| Compound | System | Theory | Remark | Segregation energy from substitutional solution in the WSi$_2$ bulk (negative when the solute is bound) [eV] |
|---|---|---|---|---|
| Ti replacing Si at the (114)[1$\bar{1}$0] STGB in C11b WSi$_2$ | Si-site substitution, d = 2.6 Å from the GB plane, GB area per solute 0.82 nm² | r2SCAN | not checked against measurements | -0.54 |